DFT results

[r2SCAN meta-GGA] KNaBaSn [F-43m]: hole effective mass (harmonic mean over directions) = 0.570 m0
[DFT-LDA] corundum-type In2O3, (11-20) biaxial strain, ε = +0.75%: elastic strain energy = 1.090 meV per atom, ⟨σ_∥⟩ (tension positive) = 1.800 GPa